crystal & space group & case & measured & theory & remark & result \\
\hline
thoreaulite (Ta$_2$SnO$_6$) & - & - & - & DFT (PBEsol) & - & calculated minimum direct energy gap 2.187 eV \\
monoclinic C$_4$H$_4$O$_2$ & P2$_1$ & +3% biaxial strain in the (001) plane & - & HSE06+D3 & - & calculated minimum direct energy gap 5.045 eV; ΔE vs. the undeformed cell 0.321 meV atom⁻¹; mean biaxial stress (tension positive) 0.417 GPa \\
Mg2LaTaO6 & R-3 & - & - & DD-r2SCANH & - & calculated minimum direct energy gap 6.842 eV; median optical transition energy 11.32 eV \\
trigonal Sr$_2$MgH$_6$ & P$\bar{3}$m1 & +2% uniaxial strain along [11-20], other dimensions held & - & vdW-DF-cx & - & calculated minimum direct energy gap 3.071 eV \\
monoclinic CuInBr$_4$ & C2/m & +1.2% biaxial strain in the (100) plane & - & hybrid DFT (HSE06) & doubtful: the differences between the cells may be largely numerical noise or rounding & calculated minimum direct energy gap 1.023 eV \\
monoclinic C$_8$H$_{10}$S$_4$ & P2$_1$ & - & - & PBE0 & - & calculated minimum direct energy gap 3.906 eV \\
orthorhombic NaK$_3$ZrSe$_2$S$_2$ & Cmm2 & - & - & r2SCAN+SOC & - & calculated minimum direct energy gap 3.032 eV \\
monoclinic Cu$_4$ZnCdSn$_2$S$_8$ & C2 & +2% biaxial strain in the (001) plane & - & hybrid DFT (HSE06) & - & calculated minimum direct energy gap 1.281 eV; ΔE vs. the undeformed cell 6.217 meV atom⁻¹; mean biaxial stress (tension positive) 2.393 GPa \\
tetragonal PbZnSe$_2$ & I$\bar{4}$2d & - & - & r2SCAN0 & - & calculated minimum direct energy gap 2.728 eV \\
trigonal ZrSeS & P$\bar{3}$m1 & - & - & HSE06+D3(BJ) & - & calculated minimum direct energy gap 1.494 eV \\
monoclinic Si (silicon) & C2/m & +2.4% biaxial strain in the (010) plane & unstrained Si (Fd-3m): smallest direct gap 3.5 eV (single crystal, approximate) & DFT (PBEsol) & - & calculated minimum direct energy gap 0.865 eV \\
rhombohedral LaH$_2$Br & R$\bar{3}$m & - & - & HSE06+D3(BJ) & - & calculated minimum direct energy gap 3.539 eV; directionally averaged hole effective mass (harmonic mean) 0.459 m0 \\
C54 RuAl$_2$ & - & - & - & hybrid DFT (HSE06) & - & calculated minimum direct energy gap 1.738 eV \\
cotunnite (PbCl2) & Pnma & - & band gap 4.86 eV (orthorhombic, 5 K, from n=1 and n=2 excitons, assumed hydrogenic, exciton series) & GW (G0W0 from HSE06) & - & calculated minimum direct energy gap 5.815 eV \\
C4HN5 & P21/c & - & - & DD-RSH-CAM & - & calculated minimum direct energy gap 7.046 eV \\
hexagonal Cs$_4$Na$_2$SbP & P$\bar{6}$m2 & - & - & PBEsol+D3(BJ) & - & calculated minimum direct energy gap 0.670 eV \\